Crystal  System  Theory  Remark  Initial-state contribution to the O 1s binding energy shift from the average over O atoms in the defect-free film [eV]  ΔEB(O 1s, initial state) with respect to the same site in the defect-free cell [eV]
glassy Ga₂O₃  O atom (bonded to 3 Ga; 3.92 Å from the defect) at interstitial H (charge -1; as H on metal; nearest metals Ga at 1.6 Å, Ga at 2.0 Å, Ga at 3.1 Å, Ga at 3.6 Å and Ga at 3.6 Å)  r2SCAN meta-GGA  not checked against measurements; a learned potential made the glass; usually not the lowest form at this charge; without the cell's charged background, about 0.2 eV higher per unit of positive charge; with the core hole its sign may differ  -0.18  -0.77
amorphous oxide with a metal composition of In:Ga:Zn = 5:1:3  O atom (bonded to 2 In and 2 Zn; 3.77 Å from the defect) at an O vacancy (charge +2; the missing O was bonded to 1 In and 3 Zn; nearest metals Zn at 2.2 Å, In at 2.2 Å, Zn at 2.3 Å, Zn at 2.3 Å and In at 2.8 Å)  r2SCAN meta-GGA  not checked against measurements; a learned potential made the glass; without the cell's charged background, about 0.2 eV higher per unit of positive charge; with the core hole its sign may differ  0.03  0.10
amorphous oxide with a metal composition of In:Ga:Zn = 1:4:1  O atom (bonded to 3 Ga; 1.92 Å from the defect) at an O vacancy holding two H (charge +2; as one H on metal and a hydroxyl; the missing O was bonded to 1 In, 1 Ga and 1 Zn; nearest metals Ga at 2.0 Å, In at 2.2 Å, Zn at 2.2 Å, Ga at 3.2 Å and Ga at 3.8 Å)  r2SCAN meta-GGA  not checked against measurements; a learned potential made the glass; without the cell's charged background, about 0.2 eV higher per unit of positive charge; with the core hole its sign may differ  0.02  0.32
amorphous In-Zn oxide (In:Zn = 2:1)  O atom (bonded to 1 In and 2 Zn; 2.92 Å from the defect) at interstitial H (charge -1; as a hydroxyl; nearest metals Zn at 2.5 Å, Zn at 2.6 Å, Zn at 2.6 Å, In at 2.7 Å and In at 2.8 Å)  r2SCAN meta-GGA  not checked against measurements; a learned potential made the glass; it may ionize in a larger cell; metals trap two of the electrons, and in HSE06 such forms are almost never as stable as charge +1; without the cell's charged background, about 0.2 eV higher per unit of positive charge; with the core hole its sign may differ  -0.23  -0.28
amorphous In-Ga-Zn oxide (In:Ga:Zn = 4:1:1)  O atom (bonded to 3 In and 1 Zn; 3.55 Å from the defect) at an O vacancy (charge +2; the missing O was bonded to 3 In and 1 Ga; nearest metals Ga at 2.3 Å, In at 2.6 Å, In at 2.6 Å, In at 2.6 Å and Zn at 2.7 Å)  r2SCAN meta-GGA  not checked against measurements; a learned potential made the glass; without the cell's charged background, about 0.2 eV higher per unit of positive charge; with the core hole its sign may differ  1.00  0.33
amorphous In-Ga-Zn oxide (In:Ga:Zn = 2:1:1)  O atom (bonded to 2 In, 1 Ga and 1 Zn; 2.75 Å from the defect) at an O vacancy holding one H (charge -1; as H on metal; the missing O was bonded to 1 In and 2 Ga; nearest metals Ga at 1.9 Å, Ga at 2.0 Å, In at 2.3 Å, In at 3.0 Å and Zn at 3.5 Å)  r2SCAN meta-GGA  not checked against measurements; a learned potential made the glass; it may ionize in a larger cell; metals trap two of the electrons, and in HSE06 such forms are almost never as stable as charge +1; without the cell's charged background, about 0.2 eV higher per unit of positive charge; with the core hole its sign may differ  -0.18  -0.01
amorphous oxide with a metal composition of In:Ga:Zn = 2:3:1  O atom (bonded to 1 In and 2 Ga; 3.11 Å from the defect) at an O vacancy (charge +2; the missing O was bonded to 2 In, 1 Ga and 1 Zn; nearest metals In at 2.3 Å, In at 2.6 Å, Zn at 2.7 Å, Ga at 2.7 Å and In at 3.4 Å)  r2SCAN meta-GGA  not checked against measurements; a learned potential made the glass; without the cell's charged background, about 0.2 eV higher per unit of positive charge; with the core hole its sign may differ  0.30  -0.27
amorphous gallium zinc oxide with an atomic Ga:Zn ratio of 5:1  O atom (of a hydroxyl; neighbours Ga at 2.06 Å (which has 6 O), Zn at 2.07 Å (4 O), Ga at 2.25 Å (5 O); H at 0.971 Å; 0.97 Å from the defect) at interstitial H (charge +1; as a hydroxyl; nearest metals Ga at 2.3 Å, Zn at 2.3 Å, Ga at 2.6 Å, Ga at 2.7 Å and Ga at 2.8 Å)  r2SCAN meta-GGA  not checked against measurements; a learned potential made the glass; includes a lasting rearrangement of the glass; without the cell's charged background, about 0.2 eV higher per unit of positive charge; with the core hole its sign may differ  0.65  1.25
amorphous gallium zinc oxide with an atomic Ga:Zn ratio of 1:5  O atom (bonded to 4 Zn; 3.28 Å from the defect) at an O vacancy (charge +2; the missing O was bonded to 1 Ga and 3 Zn; nearest metals Ga at 2.0 Å, Zn at 2.1 Å, Zn at 2.6 Å, Zn at 2.7 Å and Ga at 3.2 Å)  r2SCAN meta-GGA  not checked against measurements; a learned potential made the glass; without the cell's charged background, about 0.2 eV higher per unit of positive charge; with the core hole its sign may differ  -0.08  -0.01
amorphous In-Ga oxide (In:Ga = 2:1)  O atom (bonded to 1 In and 2 Ga; 3.43 Å from the defect) at an O vacancy (charge 0; the missing O was bonded to 2 In and 1 Ga; nearest metals Ga at 1.7 Å, In at 1.9 Å, In at 2.4 Å, In at 3.0 Å and Ga at 3.1 Å)  r2SCAN meta-GGA  not checked against measurements; a learned potential made the glass; with the core hole its sign may differ  -0.04  -0.11
amorphous indium gallium oxide with an atomic In:Ga ratio of 1:2  O atom (bonded to 1 In and 2 Ga; 3.84 Å from the defect) at an O vacancy holding two H (charge +2; as one H on metal and a hydroxyl; the missing O was bonded to 2 Ga; nearest metals Ga at 1.8 Å, Ga at 2.0 Å, Ga at 2.7 Å, In at 3.3 Å and In at 3.5 Å)  r2SCAN meta-GGA  not checked against measurements; a learned potential made the glass; without the cell's charged background, about 0.2 eV higher per unit of positive charge; with the core hole its sign may differ  -0.17  0.03